- Sc₈Ti₉RhB₃₆ (scandium titanium rhodium boride) (No. 166), (01-15) slab: DFT (r2SCAN) surface energy σ 3.19 J m⁻²
- Sr₃PbNiO₆ (strontium lead nickel oxide) (No. 167), (10-11) slab: DFT (r2SCAN) surface energy σ 0.84 J m⁻²
- Ti₂Zn₅Ge (titanium zinc germanide) (No. 55), (120) slab: DFT (r2SCAN) surface energy σ 1.72 J m⁻²
- stannite Ag₂CdSnS₄, (001) slab: r2SCAN+rVV10 surface energy σ 0.40 J m⁻²
- BiSc₃Te₂ (bismuth scandium telluride) (No. 166), (01-18) slab: r2SCAN+rVV10 surface energy σ 0.83 J m⁻²
- InTe5 (Cm), (11-2) surface: r2SCAN+rVV10 surface energy σ 0.29 J m⁻²
- intermetallic UNi₄Zn (No. 216), (111) slab: DFT (r2SCAN) surface energy σ 1.94 J m⁻²
- KZnScTe₃ (potassium zinc scandium telluride) (No. 63), (010) slab: r2SCAN+rVV10 surface energy σ 0.31 J m⁻²
- intermetallic Co₃Sn₂ (No. 166), (10-11) slab: DFT (r2SCAN) surface energy σ 1.01 J m⁻²
- Y₆WO₁₂ (yttrium tungsten oxide) (No. 148), (21-31) slab: r2SCAN+rVV10 surface energy σ 1.22 J m⁻²
- scheelite CaWO₄, (112) slab: DFT (r2SCAN) surface energy σ 0.67 J m⁻²
- intermetallic BaPd₂Bi₂ (No. 11), (013) slab: DFT (r2SCAN) surface energy σ 0.63 J m⁻²